Compound  Space group  System  Functional  Remark  Result  observed
MgPb3SnTe5  R-3m, rhombohedral  R3m site ordering, fraction of unlike pairs = 14%  PBEsol  -  mean atomic volume 31.5 Å³/atom  -
ZnGeAs2  Fdd2  on the lattice of CdGeAs2  PBEsol  -  mean nearest-neighbour (NN) spacing 2.529 Å; average distance from the Zn site to its 4 nearest neighbors 2.540 Å  -
Ba2SrRu3O9  R-3m, rhombohedral  at 6 gigapascals  r²SCAN  -  mean atomic volume 12.9 Å³/atom  -
Na3Li3Zn2NiO6  P31m, trigonal  -  revTPSS  doubtful: the average over energy may be far from the value at the Fermi level itself, and can even change the other way  N(E) within ~0.4 eV of EF 0.212 states/eV per atom  -
CrPt2Cd  P4/mmm, tetragonal  uniaxial strain ∥ [110]: +2.4%  r²SCAN  -  calculated electronic band gap 0.00 eV  -
C4H5N3O2  P1, triclinic  uniaxial strain ∥ [100]: +3%  rVV10  -  mh* (harmonic average over directions) 1.417 m_e  -
SiSe2  I-42d  -  r2SCAN+D3(BJ)  -  compression modulus 28 GPa  -
RuPd3Ir2Si3  Amm2  on the lattice of RuPd3Ni2Si3  BEEF-vdW  -  N(E) within ~0.2 eV of EF 0.555 states/eV per atom  -
HfWO5  Pm, monoclinic  under biaxial strain of +1% in the (001) plane  r²SCAN  -  lattice parameter a 6.469 Å; b-axis length 3.813 Å; c-axis length 7.375 Å; density ρ 8.079 g/cm3; mean nearest-neighbour (NN) spacing 1.898 Å; minimum first-shell distance around Hf 1.952 Å  -
S  P3121, trigonal  -  PBEsol  -  density ρ 2.137 g/cm3; mean nearest-neighbour (NN) spacing 2.069 Å; c-axis length 4.387 Å; average distance from the S site to its 2 nearest neighbors 2.069 Å  S (S8 molecular solid, Fddd): density 2.07 g/cm³ (298 K)
Tl3TeO3F3  R3, rhombohedral  -  PBEsol  -  mean atomic volume 19.0 Å³/atom  -
Ti3WO8  Immm  -  PBEsol  doubtful  enthalpy of formation -2.81 eV atom⁻¹  -
Co3Ag2Cu  C2/m, monoclinic  -  vdW-DF-cx  -  net magnetic moment μ 0.82 μB per atom  -
CoNbO3  R-3, rhombohedral  -  LDA  not the ground state  net magnetic moment μ 0.40 μB per atom  -
Ba2OsP2  I4/mmm  -  MACE-MPA-0 (machine-learned potential)  -  elastic stiffness constant C44 2.35 GPa; polycrystalline Poisson's ratio ν (Hill average) 0.379  -
Co4NiVS8  R3m  +2% biaxial strain in the (0001) plane  PBEsol  -  N(E) within ~0.4 eV of EF 0.516 states/eV per atom; DOS spin polarization near EF -9.28 %; max. atomic spin moment ms 0.740 μB; elastic strain energy 7.965 meV atom⁻¹; mean in-plane stress (negative in compression) 4.455 GPa  -